Calculated properties

- C solute occupying an interstitial site at a Σ75 (3 4̄ 0)/(2 1̄1 10) asymmetric boundary in bcc Mo, θ = 52.2°, site ranked 72 of 140 by stability with a machine-learned interatomic potential (1 = most stable), 0.67 solute atoms/nm²: PBEsol + Landauer transport (remark: the same calculation in r2SCAN missed its lab check on pure metals' clean boundaries) impurity-induced excess boundary resistance (resistance × area) 0.004 fΩ m², resistance-area product 0.910 fΩ m², R̄ (incident from (3 4̄ 0) grain) 52.9 %, R̄ (incident from (2 1̄1 10) grain) 52.2 %, Landauer conductance per unit area 0.5773 ×10¹⁵ S/m²
- zinc at a Σ3 (112)[11̄0] symmetrical tilt grain boundary in face-centered cubic copper, substitutional at Cu site, 1.6 solute atoms/nm²: r²SCAN + Landauer transport (remark: this method missed its lab check on pure metals' clean boundaries; may not be converged) impurity-induced excess boundary resistance (resistance × area) 0.005 fΩ m², resistance-area product 0.110 fΩ m², average reflection probability R 11.1 %, Landauer conductance per unit area 1.002 ×10¹⁵ S/m²